Q: What does LDA give for ZrNiGe(001) surface (Pnma, No. 62) (3.6 Å film)?
A: The workfunction is 3.78 eV.

Task: estimate the MS-B86bl result for a thin (110)-oriented layer of Sc₂PtSn (about 9 Å thick (on the ordered crystal's own axes)).
Answer: workfunction 3.57 eV